Crystal, Symmetry, System, Functional, Remark, Result
Ti2PBr, "P-6m2, hexagonal", -, DFT-r2SCAN, "doubtful: the average over energy may be far from the value at the Fermi level itself, and can even change the other way", N(E) within ~0.4 eV of E_F 0.408 states/eV per atom
NbSTe, "R3m, rhombohedral", "nanosheet, 2L", PBE+D3(BJ), -, cleavage energy 0.64 J/m²
SrB6, Pm-3m, "neutral B vacancy, 56-atom cell, B-rich", optB88-vdW, doubtful: it includes the strain energy of another functional's geometry, formation enthalpy 4.56 eV
ZnHgSeTe, R3m, "(11-20) surface, 8.6 Å film", PET-MAD-S 1.6+D3(BJ) (machine-learned potential), -, surface energy σ 0.27 J/m²